tetragonal SrLa₂S₂F₄ (I4/mmm, No. 139) by DFT (PBEsol) (remark: without LO-TO splitting) → highest optical phonon frequency at Γ 378 cm^-1
tetragonal Na₂CdGeS₄ (I4̄2m, No. 121) by DFT (PBEsol) (remark: without LO-TO splitting) → highest optical phonon frequency at Γ 389 cm^-1